Compound; Space group; System; lab value; Method; Remark; Defect formation energy [eV]
ordered BaGa1.5Al0.5; Fmmm; neutral Ba self-interstitial (Ba_i), 24-atom supercell, referenced to the pure elements; -; WC; doubtful: it includes the strain energy of another functional's geometry; 1.10
ZrIn3; I4/mmm; neutral vacancy on the Zr sublattice (VZr), 36-atom supercell, In-rich conditions; -; SevenNet-l3i5 (machine-learned potential); -; 0.37
K3NaP2O6F2; P-3m1; neutral Na-on-K antisite (6-fold site), 42-atom cell, from the pure elements; -; SevenNet-l3i5 (machine-learned potential); -; 0.54
natisite-type Na2TiGeO5; -; neutral Ti-on-Ge antisite defect (TiGe), 36-atom supercell, referenced to the pure elements; -; DFT-LDA; doubtful: it includes the strain energy of another functional's geometry; -3.98
SnGe5Te6; Cm; neutral Te self-interstitial (Te_i), 36-atom supercell, referenced to the pure elements; -; PET-OMAD-S (machine-learned potential); -; 2.05
ScIrCoB2; I-4m2; neutral vacancy on the Ir sublattice (VIr), 25-atom supercell, referenced to the pure elements; -; MACE-MPA-0 (machine-learned potential); -; 2.75
Ge5Se6; C2/m; neutral vacancy on the Ge sublattice (VGe) (site 3 of 3), 33-atom supercell, Ge-rich conditions; -; hybrid DFT (HSE06); doubtful: it includes the strain energy of another functional's geometry; 0.41
TaW3Se8; Pmm2; neutral vacancy on the Se sublattice (VSe) (site 3 of 4), 24-atom supercell, referenced to the pure elements; -; r2SCAN+D3(BJ); -; 2.97
SrAg2S2; I41/amd; neutral Sr vacancy, 30-atom cell, from the pure elements; -; DFT (PBEsol); -; 6.34
FeNi6Ge; P4/mmm; neutral vacancy on the Ge sublattice (VGe), 32-atom supercell, referenced to the pure elements; -; MACE-MPA-0 (machine-learned potential); -; 2.52
BiTe2; C2/m; neutral vacancy on the Bi sublattice (VBi) (site 1 of 2), 36-atom supercell, Te-rich conditions; -; r2SCAN+D3(BJ); doubtful; 1.30
t-Te; -; neutral vacancy (VTe), 27-atom supercell, referenced to the pure elements; Te (P3121): vacancy formation energy = 0.8 eV (single crystal, approximate, from quenched-in acceptor concentration attributed to vacancies, quenching); DFT (r2SCAN); doubtful: it includes the strain energy of another functional's geometry; 0.49
Sr3Pd2As3; P21/m; neutral As-on-Pd antisite, 32-atom cell, from the pure elements; -; DFT (r2SCAN); -; 1.05
Ba3Ga4Si2; C2/m; neutral vacancy on the Si sublattice (VSi), 27-atom supercell, referenced to the pure elements; -; r2SCAN+SOC; doubtful: it includes the strain energy of another functional's geometry; 2.02
BaZn2GeSi; I4mm; neutral Zn-on-Si antisite defect (ZnSi), 25-atom supercell, referenced to the pure elements; -; MACE-MPA-0 (machine-learned potential); -; 0.15
Sc2Ga2GeO8; C2/m; neutral vacancy on the Sc sublattice (VSc), 26-atom supercell, referenced to the pure elements; -; MACE-MPA-0 (machine-learned potential); -; 12.08